DFT results

MgSnP2 (space group I-42d), put: Na, on: Mg, density: 19, kelvin: 500, level: hse06-edges by py-sc-fermi, on r2SCAN's energies with HSE06's band edges -> log10 of the free hole concentration in cm⁻³ at 500 K 6.6, Fermi level position above the valence band edge at 500 K 1.29 eV